Simulation summary

* KYSiS₄ (P2₁), free carriers (electrons): r2SCAN with spin–orbit coupling thermoelectric power (TEP) at 900 K with doping of 1e+18 per cubic centimetre -686 μV K⁻¹, thermoelectric power (TEP) at 900 K with doping of 1e+19 per cubic centimetre -487 μV K⁻¹, thermoelectric power (TEP) at 900 K with doping of 1e+20 per cubic centimetre -290 μV K⁻¹, thermoelectric power (TEP) at 900 K with doping of 1e+21 per cubic centimetre -103 μV K⁻¹
* Ba2SnS4 (P21/c), holes: HSE06 with spin–orbit coupling thermoelectric power (TEP) at 900 K with doping of 1e+18 per cubic centimetre 738 μV K⁻¹, thermoelectric power (TEP) at 900 K with doping of 1e+19 per cubic centimetre 540 μV K⁻¹, thermoelectric power (TEP) at 900 K with doping of 1e+20 per cubic centimetre 341 μV K⁻¹, thermoelectric power (TEP) at 900 K with doping of 1e+21 per cubic centimetre 135 μV K⁻¹
* Zn₂TeSe (Cm), hole carriers: r2SCAN with spin–orbit coupling thermoelectric power (TEP) at 900 K with doping of 1e+18 per cubic centimetre 621 μV K⁻¹, thermoelectric power (TEP) at 900 K with doping of 1e+19 per cubic centimetre 424 μV K⁻¹, thermoelectric power (TEP) at 900 K with doping of 1e+20 per cubic centimetre 241 μV K⁻¹, thermoelectric power (TEP) at 900 K with doping of 1e+21 per cubic centimetre 98 μV K⁻¹
* elpasolite Cs2NaScF6 (Fm-3m), holes: HSE06 with spin–orbit coupling (remark: The holes are so heavy that they may hop rather than move in bands, which the calculation assumes) thermoelectric power (TEP) at 900 K with doping of 1e+18 per cubic centimetre 914 μV K⁻¹, thermoelectric power (TEP) at 900 K with doping of 1e+19 per cubic centimetre 716 μV K⁻¹, thermoelectric power (TEP) at 900 K with doping of 1e+20 per cubic centimetre 518 μV K⁻¹, thermoelectric power (TEP) at 900 K with doping of 1e+21 per cubic centimetre 320 μV K⁻¹
* Ca₂YNbO₆ (P2₁/c), free carriers (electrons): r2SCAN with spin–orbit coupling thermoelectric power (TEP) at 900 K with doping of 1e+18 per cubic centimetre -778 μV K⁻¹, thermoelectric power (TEP) at 900 K with doping of 1e+19 per cubic centimetre -580 μV K⁻¹, thermoelectric power (TEP) at 900 K with doping of 1e+20 per cubic centimetre -384 μV K⁻¹, thermoelectric power (TEP) at 900 K with doping of 1e+21 per cubic centimetre -197 μV K⁻¹
* BaZnBi₂ (I4/mmm), hole carriers: HSE06 with spin–orbit coupling thermoelectric power (TEP) at 900 K with doping of 1e+18 per cubic centimetre -5 μV K⁻¹, thermoelectric power (TEP) at 900 K with doping of 1e+19 per cubic centimetre -4 μV K⁻¹, thermoelectric power (TEP) at 900 K with doping of 1e+20 per cubic centimetre 6 μV K⁻¹, thermoelectric power (TEP) at 900 K with doping of 1e+21 per cubic centimetre 39 μV K⁻¹
* Sr₃Al₂Si₂ (Immm), hole carriers: HSE06 with spin–orbit coupling thermoelectric power (TEP) at 900 K with doping of 1e+18 per cubic centimetre -7 μV K⁻¹, thermoelectric power (TEP) at 900 K with doping of 1e+19 per cubic centimetre -7 μV K⁻¹, thermoelectric power (TEP) at 900 K with doping of 1e+20 per cubic centimetre -7 μV K⁻¹, thermoelectric power (TEP) at 900 K with doping of 1e+21 per cubic centimetre -10 μV K⁻¹
* AgVOF₄ (P2₁/c), free carriers (electrons): HSE06 with spin–orbit coupling (remark: The electrons are so heavy that they may hop rather than move in bands, which the calculation assumes) thermoelectric power (TEP) at 900 K with doping of 1e+18 per cubic centimetre -865 μV K⁻¹, thermoelectric power (TEP) at 900 K with doping of 1e+19 per cubic centimetre -667 μV K⁻¹, thermoelectric power (TEP) at 900 K with doping of 1e+20 per cubic centimetre -468 μV K⁻¹, thermoelectric power (TEP) at 900 K with doping of 1e+21 per cubic centimetre -266 μV K⁻¹
* MgSnO3 (R3c), electrons: r2SCAN with spin–orbit coupling thermoelectric power (TEP) at 900 K with doping of 1e+18 per cubic centimetre -494 μV K⁻¹, thermoelectric power (TEP) at 900 K with doping of 1e+19 per cubic centimetre -299 μV K⁻¹, thermoelectric power (TEP) at 900 K with doping of 1e+20 per cubic centimetre -126 μV K⁻¹
* CuZnGaSe3 (Cm), electrons: HSE06 with spin–orbit coupling thermoelectric power (TEP) at 900 K with doping of 1e+18 per cubic centimetre -384 μV K⁻¹, thermoelectric power (TEP) at 900 K with doping of 1e+19 per cubic centimetre -201 μV K⁻¹, thermoelectric power (TEP) at 900 K with doping of 1e+20 per cubic centimetre -98 μV K⁻¹
* SrVO₂(PO₄) (P2₁/c), free carriers (electrons): r2SCAN with spin–orbit coupling (remark: The electrons are so heavy that they may hop rather than move in bands, which the calculation assumes) thermoelectric power (TEP) at 900 K with doping of 1e+18 per cubic centimetre -804 μV K⁻¹, thermoelectric power (TEP) at 900 K with doping of 1e+19 per cubic centimetre -606 μV K⁻¹, thermoelectric power (TEP) at 900 K with doping of 1e+20 per cubic centimetre -407 μV K⁻¹, thermoelectric power (TEP) at 900 K with doping of 1e+21 per cubic centimetre -206 μV K⁻¹
* Sr2PdTiO6 (I4/m), holes: r2SCAN with spin–orbit coupling (remark: The undoped crystal's own electrons and holes change the coefficient by 10 μV/K or more up to 10¹⁸ per cm³ at 600 K and up to 10¹⁹ at 900 K, and the second set's often at heavier doping and lower temperature too. Those values, of which some even have their sign reversed, hang on the gap, and on giving electrons and holes the same relaxation time. r2SCAN usually makes a gap too narrow. HSE06 gives these bands a gap of 2.27 eV) thermoelectric power (TEP) at 900 K with doping of 1e+18 per cubic centimetre -366 μV K⁻¹, thermoelectric power (TEP) at 900 K with doping of 1e+19 per cubic centimetre 516 μV K⁻¹, thermoelectric power (TEP) at 900 K with doping of 1e+20 per cubic centimetre 479 μV K⁻¹, thermoelectric power (TEP) at 900 K with doping of 1e+21 per cubic centimetre 284 μV K⁻¹
* NbSe₂Br₂ (P1̄), hole carriers: HSE06 with spin–orbit coupling thermoelectric power (TEP) at 900 K with doping of 1e+18 per cubic centimetre 735 μV K⁻¹, thermoelectric power (TEP) at 900 K with doping of 1e+19 per cubic centimetre 537 μV K⁻¹, thermoelectric power (TEP) at 900 K with doping of 1e+20 per cubic centimetre 338 μV K⁻¹, thermoelectric power (TEP) at 900 K with doping of 1e+21 per cubic centimetre 139 μV K⁻¹
* rock-salt CsBr (Fm-3m), electrons: r2SCAN with spin–orbit coupling thermoelectric power (TEP) at 900 K with doping of 1e+18 per cubic centimetre -522 μV K⁻¹, thermoelectric power (TEP) at 900 K with doping of 1e+19 per cubic centimetre -326 μV K⁻¹, thermoelectric power (TEP) at 900 K with doping of 1e+20 per cubic centimetre -156 μV K⁻¹
* La3SbO3 (C2/m), holes: r2SCAN with spin–orbit coupling (remark: The undoped crystal's own electrons and holes change the coefficient by 10 μV/K or more up to 10¹⁸ per cm³ at 900 K, and the second set's often at heavier doping and lower temperature too. Those values hang on the gap, and on giving electrons and holes the same relaxation time. r2SCAN usually makes a gap too narrow. HSE06 gives these bands a gap of 1.26 eV) thermoelectric power (TEP) at 900 K with doping of 1e+18 per cubic centimetre 552 μV K⁻¹, thermoelectric power (TEP) at 900 K with doping of 1e+19 per cubic centimetre 481 μV K⁻¹, thermoelectric power (TEP) at 900 K with doping of 1e+20 per cubic centimetre 286 μV K⁻¹, thermoelectric power (TEP) at 900 K with doping of 1e+21 per cubic centimetre 88 μV K⁻¹
* AgCuIn2Te4 (I-4), electrons: r2SCAN with spin–orbit coupling (remark: The undoped crystal's own electrons and holes change the coefficient by 10 μV/K or more up to 10¹⁸ per cm³ at 600 K and up to 10¹⁸ at 900 K, and the second set's often at heavier doping and lower temperature too. Those values hang on the gap, and on giving electrons and holes the same relaxation time. r2SCAN usually makes a gap too narrow. HSE06 gives these bands a gap of 0.75 eV) thermoelectric power (TEP) at 900 K with doping of 1e+18 per cubic centimetre -157 μV K⁻¹, thermoelectric power (TEP) at 900 K with doping of 1e+19 per cubic centimetre -164 μV K⁻¹, thermoelectric power (TEP) at 900 K with doping of 1e+20 per cubic centimetre -127 μV K⁻¹